Simulation summary

KTlO2 (space group R-3m), Ga substituting for Tl, 1 in 13
functional: MACE-MPA-0 (machine-learned potential)
substitution energy E_sub: -2.16 eV

zirconium nickel silicide (ZrNi2Si2) (space group I4/mmm), zinc substitutional on nickel (ZnNi), site fraction 1/10
functional: r²SCAN+rVV10
substitution energy E_sub: 1.13 eV

SnFBr (space group P21/m), O substituting for F, 1 in 12
functional: r²SCAN+rVV10
substitution energy E_sub: 2.22 eV

LaBiAl2O6 (space group Imm2), Ti substituting for Bi, 1 in 4
functional: PET-OMat-S (machine-learned potential)
substitution energy E_sub: -2.85 eV